Q: What does DD-PBE0 on HSE06 geometries give for Pd on a lattice site in diamond cubic Si (Fd-3m, no. 227) (charge +1, spin 1/2, about C3v symmetry, nucleus: Si with 3 Si at 2.34 to 2.38 Å and 1 Pd at 2.38 Å, 3.99 Å from the atom with the most spin, mean of 3 alike) (remark: rough, as it's sensitive to the k-mesh; the isotropic part lacks core polarization)?
A: The isotropic HFCC of ²⁹Si is -8.83 MHz and the A_dip(²⁹Si) (A∥ = A_iso + 2A_dip) is -3.69 MHz.

Task: estimate the DD-PBE0 on HSE06 geometries result for a Si-site vacancy paired with substitutional N on the C site in 4H-SiC (4H polytype, charge -1, spin 1, on the hexagonal site of C and the quasi-cubic site of Si, about Cs symmetry, nucleus: Si with 4 C at 1.84 to 1.90 Å, 1.84 Å from the atom with the most spin, mean of 2 alike) (remark: the isotropic part lacks core polarization).
Answer: isotropic HFCC of ²⁹Si 10.1 MHz and A_dip(²⁹Si) (A∥ = A_iso + 2A_dip) -0.69 MHz